Simulation summary

- Mg3Ti2O7 (space group Cmc21): r2SCAN aa component of the lattice thermal conductivity tensor at room temperature (BTE with r2SCAN force constants) 3.59 W/(m·K), b-axis κ_l at room temperature obtained by solving the BTE with the r²SCAN functional 4.07 W/(m·K), κ_ph ∥ c (300 K, BTE, r2SCAN) 3.70 W/(m·K), phonon mean free path at 50% cumulative lattice thermal conductivity at room temperature (BTE, r2SCAN) 22.0 nm, isotope-pure κ_ph at room temperature, averaged over directions (BTE, r2SCAN) 3.80 W/(m·K), proportion of heat-carrying phonon scattering due to four-phonon interactions in an r2SCAN BTE calculation at room temperature 13.2 %
- Cu2BeGeTe4 (space group I-4): r2SCAN aa component of the lattice thermal conductivity tensor at room temperature (BTE with r2SCAN force constants) 11.91 W/(m·K), b-axis κ_l at room temperature obtained by solving the BTE with the r²SCAN functional 11.91 W/(m·K), κ_ph ∥ c (300 K, BTE, r2SCAN) 10.84 W/(m·K), phonon mean free path at 50% cumulative lattice thermal conductivity at room temperature (BTE, r2SCAN) 158.9 nm, isotope-pure κ_ph at room temperature, averaged over directions (BTE, r2SCAN) 11.88 W/(m·K), proportion of heat-carrying phonon scattering due to four-phonon interactions in an r2SCAN BTE calculation at room temperature 13.1 %